Q: What does DFT (PBEsol) give for monoclinic Ga$_4$Al$_2$N$_5$P (space group #8)?
A: The theoretical energy gap between occupied and unoccupied states is 0.000 eV.

Q: What does r2SCAN meta-GGA give for substitutional Nb on the Ru site in orthorhombic RuAl$_2$ (space group #70) (substitution level 1/8)?
A: The theoretical energy gap between occupied and unoccupied states is 0.000 eV.

Task: estimate the r²SCAN+rVV10 result for trigonal PbRu$_2$O$_6$ (space group #162).
Answer: theoretical energy gap between occupied and unoccupied states 0.000 eV

Q: What does OFR2 give for substitutional Re on the Al site (4-fold site) in θ-Al$_2$O$_3$ (substitution level 1/12)?
A: The theoretical energy gap between occupied and unoccupied states is 1.244 eV.

Q: What does HSE06 hybrid DFT give for monoclinic ordered In$_{0.8}$Ga$_{0.2}$As$_{0.6}$Sb$_{0.4}$ (space group #8)?
A: The theoretical energy gap between occupied and unoccupied states is 0.083 eV.

Task: estimate the SCAN0 result for W substituting for In in YInO3 (space group P63cm) (1 in 6).
Answer: theoretical energy gap between occupied and unoccupied states 1.876 eV, net spin magnetic moment per cell 1 μ_B and maximum spin magnetic moment on a single atom 0.741 μ_B

Q: What does M08-HX give for a neutral Te vacancy (3-fold site) in triclinic Ca$_2$NiTe$_4$O$_{10}$Cl$_2$ (space group #2) (38-atom host supercell)?
A: The theoretical energy gap between occupied and unoccupied states is 4.383 eV, the net spin magnetic moment per cell is 4 μ_B and the maximum spin magnetic moment on a single atom is 0.839 μ_B.

Task: estimate the HSE03 result for substitutional Co on the Si site (site 4 of 5) in trigonal SiC (space group #156) (substitution level 1/20) (remark: doubtful: the step to a band edge, which was taken from another method's bands, may not hold here).
Answer: theoretical energy gap between occupied and unoccupied states 0.000 eV